Simulation summary

When InAuSb<sub>2</sub> (P3m1, trigonal) is calculated with DFT-PBEsol, the lowest optical phonon frequency at Γ (imaginary shown as negative) is 24.64 cm-1.